Simulation summary

Crystal	Case	Theory	Isotropic ¹⁴N hfcc [MHz]	Dipolar hyperfine coupling T of ¹⁴N (A∥ = A_iso + 2T) [MHz]	e²Qq/h (¹⁴N) [MHz]	η_EFG	Voronoi spin population of the atom [electrons]	s-projected spin magnetization within the atom's PAW sphere [electrons]
hexagonal BN	Al_B-Al_B associate, at the measured lattice, charge +1, spin 1/2, about C2 symmetry, nucleus: N with 2 B at 1.42 to 1.43 Å and 1 Al at 1.77 Å, 2.63 Å from the atom with the most spin, mean of 2 alike	HSE	10.3	4.87	-1.41	0.13	0.082	0.005